DFT results

We ran the study of a defect (r²SCAN+rVV10, against HSE06's band edges) on a Cr dopant on a Si site (Cr_Si) in CdI2-type silicon disulfide and found that its ΔEf of the defect at midgap under optimal growth conditions for its formation is 0.18 eV. We ran HSE06 on Ca2Ge3O8 (C2/m) and found that its calculated smallest valence-to-conduction band separation at the same k-point is 5.38 eV and its bandgap calculated with spin–orbit coupling (SOC) is 5.06 eV.